With crystal optics for second-harmonic generation (r2SCAN's bands, shifted to HSE06's gap), we obtain for Cd₂B₅O₉At·H₂O in P1, no. 1 a shortest wavelength generated by phase-matched frequency doubling of 376 nm, a Δn at 1064 nm of 0.086 and a SHG walk-off angle (best PM direction, 1064 nm fundamental) of 1.8 °.